Simulation summary

[DFT (r2SCAN)] Ru3Ir on amorphous ZrO2 (remark: a learned potential made the glass; this method failed a lab check: effective work function on HfO₂): effective work function = 4.59 eV
[DFT (r2SCAN)] Ir3Rh–a-HfO2 interface (remark: a learned potential made the glass; this method failed a lab check: effective work function on HfO₂): effective work function = 4.75 eV
[DFT (r2SCAN)] Mg3Ti–a-SiO2 interface (remark: a learned potential made the glass): effective work function = 3.40 eV, work function of the separated electrode = 3.36 eV
[DFT (r2SCAN)] Ni3Sc–a-SiO2 interface (remark: a learned potential made the glass): effective work function = 3.84 eV, work function of the separated electrode = 3.26 eV, work of separation with slabs frozen at the interface geometry = 1.85 J/m²
[DFT (r2SCAN)] Mo–a-Al2O3 interface (remark: a learned potential made the glass; this method failed a lab check: effective work function on HfO₂): effective work function = 3.97 eV
[DFT (r2SCAN)] Ir3Ca–a-Al2O3 interface (remark: a learned potential made the glass; this method failed a lab check: effective work function on HfO₂): effective work function = 3.53 eV
[DFT (r2SCAN)] HfPt–a-SiO2 interface (remark: a learned potential made the glass): effective work function = 4.00 eV, work function of the separated electrode = 3.72 eV, work of separation with slabs frozen at the interface geometry = 2.04 J/m²
[DFT (r2SCAN)] LaPt–a-SiO2 interface (remark: a learned potential made the glass): effective work function = 3.02 eV, work function of the separated electrode = 2.49 eV, work of separation with slabs frozen at the interface geometry = 1.74 J/m²